1. cubic barium yttrium tantalate, -2% uniaxial strain along [110]: GGA-PBE mean atomic volume 15 Å3/atom
2. Ti2Ta2Ru5Al in Amm2, +1% uniaxial strain along [001]: r²SCAN mean atomic volume 15 Å3/atom